Calculated properties

1. orthorhombic Sr2NiRh2 (space group Cmce): r2SCAN ΔE_f -0.20 eV/atom
2. Li2BaGa2Ge2 (space group R-3m): r2SCAN average volume per atom 20.5 Å³ per atom
3. rhombohedral CaAl2Sb2O7 (space group R32): r2SCAN ΔE_f -2.51 eV/atom
4. rhombohedral KNa2YBr6(02-21) slab (space group R3): r²SCAN+rVV10 (remark: perhaps lowered by a distortion) specific surface energy 0.27 J m-2
5. triclinic C11H15BF2(021) slab (space group P-1): r²SCAN+rVV10 specific surface energy 0.14 J m-2
6. orthorhombic ZrInSn(131) slab (space group Cmcm): r2SCAN workfunction 4.00 eV
7. Ti4ZnGa5 (space group P4/m): r2SCAN shear modulus G 81 GPa, E 199 GPa
8. cubic NaCaIrH6 (space group F-43m): r2SCAN energy required to liberate one H2 molecule 1.55 eV per molecule, mass loss as H2 in the first decomposition step 1.67 %
9. ScTaC (space group P-3m1): r2SCAN magnetic moment 0.00 μB/atom
10. cubic K2LiMnH6 (space group Fm-3m): r2SCAN shear modulus G 21 GPa, E 51 GPa
11. cubic CuMn2S4 (space group Fd-3m): r2SCAN ΔE_f -0.79 eV/atom
12. orthorhombic NiCrO4(011) slab (space group Cmcm): r2SCAN specific surface energy 0.61 J m-2
13. rhombohedral SrNi4O8 (space group R-3m): r²SCAN+U crystal density 4.50 g/cm3, energy relative to the most stable decomposition products 38 meV/atom
14. Li2Mg3Si2 (space group R3m): LAK ΔE_f -0.18 eV/atom
15. rhombohedral In3Te2 (space group R-3m): r2SCAN crystal density 6.44 g/cm3, energy relative to the most stable decomposition products 39 meV/atom, atomization energy per atom 2.69 eV/atom, density of states at the Fermi energy 0.34 per eV per atom
16. orthorhombic Fe5AlSi4 (space group P2_12_12_1): r2SCAN ΔE_f -0.26 eV/atom
17. zinc-blende CdSe (space group F-43m): r2SCAN calculated lowest direct bandgap 1.04 eV [expt.: band gap = 1.7 eV (zincblende, 300 K)]
18. rhombohedral CdNi2TeO6 (space group R3): r²SCAN+DMFT at 600 K, paramagnetic maximum DMFT instantaneous local moment √⟨m_z²⟩ 1.92 μB, largest long-time local moment (z component, paramagnetic DMFT) 1.89 μB, PM-phase electronic gap within DMFT 2.7 eV
19. rhombohedral KSrCl3(10-14) slab (space group R-3): r²SCAN+rVV10 specific surface energy 0.27 J m-2
20. trigonal Y3ZnIn2 (space group P-3m1): r2SCAN calculated energy gap 0.00 eV
21. tetragonal MgBeSi2As4 (space group I-4): r2SCAN ΔE_f -0.31 eV/atom
22. orthorhombic CsDyCdSe3(130) slab (space group Cmcm): r²SCAN+rVV10 specific surface energy 0.44 J m-2
23. orthorhombic MnSc2Se2S2(110) slab (space group Imma): r2SCAN (remark: may be polar) specific surface energy 0.71 J m-2
24. Pb8Te (space group I4/mmm): r2SCAN average volume per atom 31.2 Å³ per atom
25. Rb2LiAlH6 (space group P-3m1): r2SCAN ΔE_f -0.36 eV/atom
26. cubic KTl2ScF6 (space group Fm-3m): r2SCAN average volume per atom 18.2 Å³ per atom
27. orthorhombic NaPt3O6 (space group Cmmm): r2SCAN compression modulus 188 GPa
28. Mn3Si2Se6 (space group P-31c): derived from the RPA on the spins' coupling (on r²SCAN+U's orbitals) E_FM − E_AFM for the lowest antiparallel configuration (RPA) 31 meV per magnetic atom
29. cubic Ca6ZrSe8 (space group Fm-3m): r²SCAN+rVV10 magnetic moment 0.00 μB/atom
30. orthorhombic Cr3B4 (space group Immm), element: B, temperature: 1200, vacancies: 2: PET-OMat, by classical dynamics Arrhenius activation energy of boron diffusivity with 2% of boron sites unoccupied from MD simulations using a foundation potential 0.95 eV
31. tau4-FeAl3Si2 (space group Pbcn): r2SCAN average volume per atom 14.2 Å³ per atom
32. orthorhombic Ta2SbO6F (space group Imma): r2SCAN average volume per atom 14.2 Å³ per atom